Computed values

We ran DFT-r2SCAN on La9Al3N2 (P-3m1) (remark: the magnetic order is undecided) and found that its maximum local moment m_max is 0.05 Bohr magnetons, its spontaneous magnetization is 0.04 T and its modulus of the electron spin polarization P(E_F) is 2 %. When Gd3ONSe2 (C2/m) is calculated with DFT-r2SCAN (remark: the magnetic order is undecided), the maximum local moment m_max is 6.86 Bohr magnetons, the spontaneous magnetization is 0.00 T and the energetic preference for ferromagnetism over the lowest-lying alternative ordering is -6 meV per magnetic atom. We ran r2SCAN+U on MnTe2O5 (P4_2/nbc) and found that its maximum local moment m_max is 4.38 Bohr magnetons, its spontaneous magnetization is 0.00 T and its energetic preference for ferromagnetism over the lowest-lying alternative ordering is -4 meV per magnetic atom. When Mn6Fe7 (I4/mmm) is calculated with DFT-r2SCAN, the maximum local moment m_max is 3.81 Bohr magnetons, the spontaneous magnetization is 0.00 T and the modulus of the electron spin polarization P(E_F) is 0.00 %. When Na8Tl7Ni8GaF48 (P312) is calculated with DFT-HSE06 (remark: the magnetic order is undecided), the maximum local moment m_max is 1.76 Bohr magnetons, the spontaneous magnetization is 0.00 T and the energetic preference for ferromagnetism over the lowest-lying alternative ordering is 0.0 meV per magnetic atom. We ran DFT-r2SCAN on Gd4Ni3Bi8 (P-4m2) and found that its maximum local moment m_max is 7.12 Bohr magnetons, its spontaneous magnetization is 0.00 T, its modulus of the electron spin polarization P(E_F) is 0.00 % and its energetic preference for ferromagnetism over the lowest-lying alternative ordering is -11 meV per magnetic atom. When Li3V5O10 (P1) is calculated with r2SCAN+U (remark: the magnetic order is undecided), the maximum local moment m_max is 1.46 Bohr magnetons, the spontaneous magnetization is 0.00 T and the energetic preference for ferromagnetism over the lowest-lying alternative ordering is 0.0 meV per magnetic atom. We ran DFT-r2SCAN on La6CoIn2 (P-62m) and found that its maximum local moment m_max is 0.16 Bohr magnetons, its spontaneous magnetization is 0.00 T, its modulus of the electron spin polarization P(E_F) is 0.00 % and its energetic preference for ferromagnetism over the lowest-lying alternative ordering is -15 meV per magnetic atom. When cesium tetrachloroferrate(III) (Pnma) is calculated with r2SCAN+U+rVV10, the maximum local moment m_max is 3.90 Bohr magnetons, the spontaneous magnetization is 0.00 T and the energetic preference for ferromagnetism over the lowest-lying alternative ordering is -6 meV per magnetic atom. We ran r2SCAN+rVV10 on Hf3Se5 (P31m) and found that its maximum local moment m_max is 0.09 Bohr magnetons, its spontaneous magnetization is 0.06 T and its modulus of the electron spin polarization P(E_F) is 13 %. We ran r2SCAN+rVV10 on CsCrV2O7 (P2/c) (remark: the magnetic order is undecided) and found that its maximum local moment m_max is 2.31 Bohr magnetons, its spontaneous magnetization is 0.24 T and its energetic preference for ferromagnetism over the lowest-lying alternative ordering is 0.0 meV per magnetic atom. We ran r2SCAN+U on spiroffite-type Co2Te3O8 and found that its maximum local moment m_max is 2.59 Bohr magnetons, its spontaneous magnetization is 0.00 T and its energetic preference for ferromagnetism over the lowest-lying alternative ordering is -15 meV per magnetic atom. We ran r2SCAN+U on Ca8La8Mn7Fe8ScO48 (P1) and found that its maximum local moment m_max is 3.92 Bohr magnetons, its spontaneous magnetization is 0.77 T, its modulus of the electron spin polarization P(E_F) is 100 % and its energetic preference for ferromagnetism over the lowest-lying alternative ordering is 10 meV per magnetic atom. We ran r2SCAN+rVV10 on thiospinel CuTi2S4 (Fd-3m) and found that its maximum local moment m_max is 0.30 Bohr magnetons, its spontaneous magnetization is 0.07 T, its modulus of the electron spin polarization P(E_F) is 53 % and its energetic preference for ferromagnetism over the lowest-lying alternative ordering is 5 meV per magnetic atom. When Ca8La8Fe8Sn7SbO48 (P1) is calculated with r2SCAN+U (remark: the magnetic order is undecided), the maximum local moment m_max is 4.01 Bohr magnetons, the spontaneous magnetization is 0.01 T and the energetic preference for ferromagnetism over the lowest-lying alternative ordering is -18 meV per magnetic atom. Measurements on FeSi (phase not stated) find a saturation moment per atom of 0.1 μB (5 K, disordered alloy, per Fe atom, magnetisation measurements). When epsilon-iron monosilicide is calculated with r2SCAN+rVV10 (remark: the magnetic order is undecided), the maximum local moment m_max is 1.48 Bohr magnetons, the spontaneous magnetization is 0.00 T, the modulus of the electron spin polarization P(E_F) is 0.00 % and the energetic preference for ferromagnetism over the lowest-lying alternative ordering is 0.0 meV per magnetic atom.